diamond cubic Si (space group Fd-3m), N on Si's site next to Se on Si's site, charge 0, C3v symmetry / RPBE at r²SCAN's lattice / average N–Si bond length (3 bonds of the defect N, 64-site supercell, single k-point) 1.848 Å